r2SCAN run on Ba3Mg7Au4 (C2/m) finished: DOS at EF = 0.61 per eV per atom
r2SCAN run on MnZn2Al (P4/mmm) finished: DOS at EF = 0.29 per eV per atom